Simulation summary

compound  space group  case  functional  remark  result
single gas-phase pair of neutral V and I atoms  -  zero of energy at infinitely separated atoms, lowest electronic state obtained  scalar-relativistic PBE0  not checked against measurements  V(r = 0.3 Å) 7805.2 eV; V(r = 0.35 Å) 5273.8 eV; V(r = 0.4 Å) 3710.3 eV; V(r = 0.45 Å) 2696.9 eV; V(r = 0.5 Å) 1984.3 eV; V(r = 0.6 Å) 1085.5 eV
gaseous Mo(CO)5  -  name: pentacarbonylmolybdenum  PBE0-D3(BJ)//ωB97X-D3(BJ)  not checked against measurements  vertical electron affinity EA_v 1.77 eV; adiabatic electron affinity (EA_a) 2.00 eV; VDE (anion) 2.20 eV
a-InGaZnO (In:Ga:Zn = 4:1:1)  -  In atom (neighbours O at 2.13, 2.22, 2.25, 2.27 and 2.36 Å; H at 1.91 Å; nearest metal Ga at 3.17 Å; 1.91 Å from the defect) at an O vacancy holding one H (charge +1; as H on metal; the missing O was bonded to 3 In and 1 Ga; nearest metals In at 2.1 Å, Ga at 2.2 Å, In at 2.3 Å, In at 2.7 Å and Zn at 3.0 Å)  HSE06 ΔSCF on r2SCAN geometries  not checked against measurements; a learned potential made the glass; without the cell's charged background, about 0.2 eV higher per unit of positive charge  XPS chemical shift ΔE_b of the In 3d level relative to its mean in the defect-free film 0.52 eV
a-HfO2 (6.7 OH/nm²)  -  reaction O-H* + Hf(NMe2)4 → O-Hf(NMe2)3* + HNMe2 (Hf(NMe2)4 = tetrakis(dimethylamido)hafnium) at a full inhibitor layer of hexamethyldisilazane (bound by SiMe3(NHSiMe3) + H* → SiC3H9* + SiC3H11N; 2.5 per nm²), less one molecule per cell,, surface cell area 1.19 nm²  r2SCAN+rVV10  not checked against measurements; one patch of a glass that a learned potential made; the separated products may be too high  reaction energy from the separated reactants to the separated products -1.46 eV
clean (110) facet of W  -  Mo(C6H6)2 adsorbed on a full inhibitor layer of bis(dimethylamino)dimethylsilane (bound by SiMe2(NMe2)2 → SiC4H12N* + C2H6N*; 1.3 per nm²), less one molecule per cell,, 1.48 nm² supercell, gas pressure 10 Pa  transition-state theory on r2SCAN+rVV10  not checked against measurements; a structure isn't fully relaxed; with estimated vibrations  log10 of the equilibrium fractional coverage of the molecular (non-dissociated) precursor state at 250 °C, ignoring its reactions 0.0
the gas-phase dissociative electron attachment e⁻ + HNiPr2 → (CH3)2CHNHC(CH3)2 + H⁻  -  parent molecule: diisopropylamine  PBE0-D3(BJ)//ωB97X-D3(BJ)  not checked against measurements  thermochemical threshold E_th(0 K) 2.99 eV
a-InGaZnO (In:Ga:Zn = 10:1:1)  -  O atom (neighbours In at 2.09 Å (which has 3 O), In at 2.20 Å (5 O), In at 2.27 Å (6 O), In at 2.31 Å (6 O); 3.32 Å from the defect) at an O vacancy (charge +1; the missing O was bonded to 3 In; nearest metals In at 1.7 Å, In at 2.1 Å, In at 2.7 Å, In at 3.0 Å and In at 3.5 Å)  LAK on r2SCAN geometries  not checked against measurements; a learned potential made the glass; the structure isn't a minimum in HSE06; this form is never the stable one in HSE06  A_iso(¹⁷O) -37.6 MHz; ¹⁷O hyperfine coupling A_xx (smallest-magnitude principal value) -26.2 MHz; ¹⁷O hyperfine coupling A_yy (intermediate-magnitude principal value) -26.6 MHz; largest-magnitude ¹⁷O A-tensor principal component -59.8 MHz
short-circuited SrRuO3/BaTiO3/SrRuO3 (001) capacitor with a tetragonal P4mm film and SrO-terminated electrodes  -  thickness 17 cation planes, terminated by TiO2, SrRuO3 in the cubic perovskite structure strained to match the ferroelectric, abrupt junctions, single-domain state  PBEsol with a finer k-mesh on r2SCAN+rVV10 geometries  the same calculation in r2SCAN+rVV10 missed its lab check; a band edge may be pinned at the Fermi level; includes any change in the interface's bonding  ferroelectric modulation of the electron barrier height (polarisation away from minus towards the electrode) 0.64 eV
ZnTe  F-43m  interstitial sodium at an intrinsic stacking fault on the (111) plane, defect charge of +1  r2SCAN  not checked against measurements  minimum segregation energy over sites in the planar fault, for the side of the polar fault on which the defect has the lower energy, negative if bound to the fault -0.191 eV
a-SiO2 (4.1 OH/nm²)  -  reaction O-H* + MoCl5 → O-MoCl4* + HCl at a full inhibitor layer of tris(dimethylamino)(methyl)silane (bound by SiMe(NMe2)3 + H* → SiC5H15N2* + C2H7N; 1.4 per nm²), 1.45 nm² supercell, gas pressure 10 Pa  transition-state theory on HSE06-D3(BJ)//r2SCAN+rVV10  not checked against measurements; from a constrained structure, not a true saddle; its electronic state is in doubt; one patch of a glass that a learned potential made; the adsorbed precursor is ionized, so this holds only at about one per cell; the slab has a lower form; with estimated vibrations  Arrhenius activation energy of the surface reaction starting from the adsorbed state at 400 °C 0.54 eV; log10[k(400 °C)/s⁻¹] for the adsorbed precursor state reacting 8.2
Cs2Cu5Se4  Cmcm  r2SCAN structure, axes a < c < b  HSE06 + Boltzmann transport with a constant mean free path  not checked against measurements  transverse orbital magnetoresistance Δρ/ρ at Bλ = 100 T nm (averaged over three axes) 1.8 %; transverse orbital magnetoresistance Δρ/ρ at Bλ = 1000 T nm (averaged over three axes) 57 %; three-axis-averaged longitudinal orbital magnetoresistance at Bλ = 100 T·nm 0.66 %; three-axis-averaged longitudinal orbital magnetoresistance at Bλ = 1000 T·nm 5.1 %
I-transfer step from adsorbed NiI2 to the Ni(111) surface, NiI2* → NiI* + I*  -  -  rev-vdW-DF2  the saddle has no imaginary mode on a rigid slab  stretched Ni-I bond length in the TS geometry (bond breaking) 3.76 Å; net QTAIM charge on the adsorbate in the transition state -0.22 e; zero-point energy correction to the forward activation energy -0.01 eV
aqueous reaction HF + [Si(OH)3(OIn(OH)3)]⁻ → Si(OH)4 + [InF(OH)3]⁻  -  solutes in molecular (undissociated) form, 1 M in pure water, implicit solvation only  ωB97M-V/C-PCM//B3LYP-D4  checked against only a few measurements; continuum solvation is poor at so high a charge  Gibbs free energy of reaction at 25 °C -27.0 kJ mol⁻¹
SiO2 on Si0.75Ge0.25(110) strained to Si  -  O atom (bonded to 1 H at 1.00 Å and 2 Si at 1.74 Å; bonded to the added H; 2.6 Å into the amorphous SiO2 from the interface) at interstitial H (charge +1; 3.0 Å into the amorphous SiO2 from the interface) in a stack  HSE06  one small model of the interface  O IAO charge (ground state) -0.76 e
a-InGaZnO (In:Ga:Zn = 2:3:1)  -  Ga atom (neighbours O at 1.81, 1.86 and 1.88 Å; H at 1.60 Å; nearest metal Zn at 3.06 Å; 1.6 Å from the defect) at an O vacancy holding one H (charge +1; as H on metal; the missing O was bonded to 2 In, 1 Ga and 1 Zn; nearest metals Ga at 1.8 Å, In at 2.1 Å, Zn at 2.5 Å, In at 2.5 Å and In at 3.6 Å)  HSE06 ΔSCF on r2SCAN geometries  not checked against measurements; a learned potential made the glass; without the cell's charged background, about 0.2 eV higher per unit of positive charge  XPS chemical shift ΔE_b of the Ga 2p level relative to its mean in the defect-free film 0.09 eV
Al3Nb  I4/mmm  Al–Nb vacancy pair, D0_22 structure  r2SCAN  not checked against measurements; uses lower magnetic states in which it wasn't relaxed  binding energy of the complex (Al vacancy and Nb vacancy, > 0 is attractive) 0.32 eV
one Ta atom on free-standing monolayer 1H-MoS2 with a vacancy of one Mo and all its six S neighbours  -  where it lands, in a periodic sheet of 74 atoms  r2SCAN+rVV10  -  highest occupied molecular orbital (HOMO) energy with respect to the vacuum on the atom's side of the sheet -5.84 eV; LUMO energy relative to the vacuum level on the atom's side -5.75 eV
non-crystalline In-Ga oxide of metal composition In:Ga = 3:1  -  Ga atom (bonded to 4 O; 3.26 Å from the defect) at interstitial H (charge +1; as a hydroxyl; nearest metals In at 2.5 Å, In at 2.7 Å, In at 2.7 Å, In at 2.9 Å and In at 3.2 Å)  r2SCAN  such values missed their lab check; a learned potential made the glass  NQCC C_Q for Ga-71 18.8 MHz; quadrupolar asymmetry parameter η_Q 0.84
aqueous conversion of [CrF3(OH)2(H2O)]²⁻ (octahedral, quartet) to [CrF3(OH)2]²⁻ (square pyramidal, quartet)  -  mass-balanced with liquid-phase water  PBE0-D3(BJ)/SMD//B3LYP-D4 with no outer waters  not checked against measurements  standard Gibbs energy difference (products − reactants) at 25 °C 12.3 kJ mol⁻¹
adlayer of EtCp on Rh(111)  -  supercell area of 1.57 nm²  rev-vdW-DF2  not checked against measurements  average formation energy per adsorbate with respect to CH4 and H2 gases, 0.6 adsorbates/nm² 4.52 eV; average formation energy per adsorbate with respect to CH4 and H2 gases, 1.3 adsorbates/nm² 4.59 eV; average formation energy per adsorbate with respect to CH4 and H2 gases, 1.9 adsorbates/nm² 4.65 eV; average formation energy per adsorbate with respect to CH4 and H2 gases, 2.5 adsorbates/nm² 4.73 eV; average formation energy per adsorbate with respect to CH4 and H2 gases, 3.2 adsorbates/nm² 5.36 eV
(111)-oriented Si slab with one Si-H bond per top atom, to which 0.9 HF per nm² is then added  -  recoil ejection of F from the surface, F recoil perpendicular to and away from the surface, outermost site, 1 F–Si surface bond, cell area 1.15 nm², 0 K  r2SCAN molecular dynamics  this method missed its lab check on differences between elements' cohesive energies  minimum recoil kinetic energy needed to escape the surface 6.54 eV; ratio of threshold recoil energy to frozen-atom removal energy 1.12
reaction C2H2* → 2 CH* on Al-terminated γ-TiAl(110)  -  -  harmonic transition-state theory on r2SCAN+rVV10//rev-vdW-DF2  the same calculation in rev-vdW-DF2 missed its lab check on barriers; the slab's lower magnetic state isn't used  log10 k_f(200 °C) in s⁻¹ 10.1; log10 k_f(300 °C) in s⁻¹ 10.7; log10 k_f(400 °C) in s⁻¹ 11.1; log10 k_b (s⁻¹ per site, unit coverages) at 300 °C 4.6; common logarithm of the reaction probability per molecule striking the surface from the gas at 300 °C 0.0
aqueous-phase [CoCl(H2O)5]2+  -  octahedral, S = 0  B3LYP-D4/C-PCM with no outer waters  -  O–H bond length for the most positively charged H 0.976 Å; zero-point energy correction 345.0 kJ mol⁻¹; Co coordination number 6
LiPdGa2  Fm-3m  r2SCAN structure  r2SCAN  -  ρ₀ × λ, isotropic constant electron mean free path 11.4 ×10⁻¹⁶ Ω m²
wurtzite Al0.67Sc0.33N with Mg on 18.8% of the cation sites and compensating vacancies on 6.25% of the N sites  -  stress-free, one quasi-random Al23Sc16Mg9N45 cell  HSE06  this method missed its lab check  theoretical energy band gap (counting any defect levels) 2.40 eV
GaN  -  S(N)-V(N), charge 0, atom: S with 4 Ga at 2.26 to 2.40 Å, part of the defect  HSE06 ΔSCF on r2SCAN geometries  such values missed their lab check, which had only other elements  ΔE_B(S 2p) relative to S_N (q = +1) -0.48 eV
non-crystalline GeO2  -  reaction Ge-O + H2O → Ge-OH + H-O of one molecule with one Ge-O bond, site selected as typical, Ge–O distance 1.75 Å, first shell of 4 O for the attacked Ge and 2 Ge for the leaving O, Ge–O–Ge = 122°  r2SCAN+rVV10  this method missed its lab check on reaction energies; a learned potential made the glass; the attacked bond doesn't fully break  Δ_rG at 25 °C and gas partial pressures of 1 bar each 0.65 eV; Δ_rG at 400 °C and gas partial pressures of 1 bar each 1.29 eV; Δ_rG at 900 °C and gas partial pressures of 1 bar each 2.11 eV
hydroxylated monoclinic ZrO2(-111), with 4.5 bridging OH per nm²  -  reaction O-H* + Ru(tmm)(CO)3 → O-Ru(CO)3(tmm·H)* (Ru(tmm)(CO)3 = tricarbonyl(trimethylenemethane)ruthenium) at a full inhibitor layer of butanal (bound by butanal + H* → C4H9O*; 3.0 per nm²), 1.33 nm² cell, gas at 10 Pa  transition-state theory on HSE06-D3(BJ)//r2SCAN+rVV10  not checked against measurements; from a constrained structure, not a true saddle; the true top may be higher; with estimated vibrations  log10[k(250 °C)/s⁻¹] for the adsorbed precursor state reacting -2.5
gaseous HfCl2Br  -  name: bromodichlorohafnium  ωB97M-V//ωB97X-D3(BJ)  not checked against measurements  IP_vert 7.97 eV; adiabatic IE 7.72 eV; vertical electron affinity EA_v 1.32 eV; adiabatic electron affinity (EA_a) 1.35 eV; VDE (anion) 1.46 eV
corundum (Al2O3)  -  diffusion of interstitial Ga, path: the lowest for long-range travel, charge +3  PBEsol  a rival form or path lies close; not checked against measurements  migration volume (positive if pressure raises the barrier) 6.7 Å3; dE_m/dε for in-plane biaxial strain, (001) plane (ε > 0 in tension) 54 meV/%; lower limit over orientations of the slope of hopping barrier versus tensile strain, uniaxial loading along [100] -13 meV/%; upper limit over orientations of the slope of hopping barrier versus tensile strain, uniaxial loading along [100] 57 meV/%
ML SnSe (structure type: SnS)  -  biaxial strain ε = -1%, zero polar displacement, lattice fixed to that of the polar phase  r2SCAN+rVV10  not checked against measurements  ΔE vs. the polar structure 55.84 meV per 4-atom cell
CH2C(CH)CH2* on Ru(0001)  -  -  RPBE//rev-vdW-DF2  the same calculation in rev-vdW-DF2 missed its lab check  ΔE_f [CH4(g)/H2(g) reference] 4.57 eV